Q: What does HSE06 ΔSCF on r2SCAN geometries give for an O atom (neighbours In at 2.05 Å (which has 5 O), In at 2.08 Å (5 O), Zn at 2.14 Å (5 O)) in a-InGaZnO4 model prepared by cooling at 270 K/ps (defect-free, quenched sample 4) (remark: not checked against measurements; a learned potential made the glass)?
A: The core-level O 1s binding-energy shift (relative to its element's mean in the defect-free film) is -0.77 eV.

Q: What does PBEsol ΔSCF on r2SCAN+rVV10 geometries give for an O atom (bonded to O, and to 2 Ru of the surface) of intact adsorbed O2 on (0001) surface of ruthenium with every fcc hollow occupied by one hydrogen atom (coverage 0.99 per nm²) (remark: not checked against measurements; at best metastable, as a reacted form is lower; a bond of the surface opens)?
A: The core-level O 1s binding-energy shift (relative to O bonded to 2 H in gaseous H2O, after adding the adsorbate-free surface's work function) is -3.24 eV.